Formula, Symmetry, System, Theory, Remark, Surface energy [J/m²]
TiHfSi₄, "F222, no. 22", "(110) surface plane, 4.2 Å thick", PBE, doubtful: it includes the strain energy of another functional's geometry, 1.85
CuScSi, "P6̄2m, no. 189", "(101̄0) surface plane, 11.0 Å thick", r²SCAN, doubtful: it includes the strain energy of another functional's geometry, 1.92
Al₂Ni₃Ti, "P3̄m1, no. 164", "(112̄0) surface plane, 8.2 Å thick", PBEsol, -, 1.95
CdSnO3, C2/m, "(001) surface, 14.1 Å film", SevenNet-l3i5 (machine-learned potential), -, 0.84
ditantalum pentoxide, "Cmmm, no. 65", "(010) surface plane, 19.7 Å thick", PBE, -, 0.60
CsI3, Pnma, "(001) surface, 10.5 Å film", MS2, doubtful: it includes the strain energy of another functional's geometry, 0.08
magnesium carbonate, "Pnma, no. 62", "(110) surface plane, 7.0 Å thick", LDA, doubtful: it includes the strain energy of another functional's geometry, 1.04
Cd₂MgSe₃, "P6₃mc, no. 186", "(101̄0) surface plane, 7.5 Å thick", revPBE, doubtful: it includes the strain energy of another functional's geometry, 0.28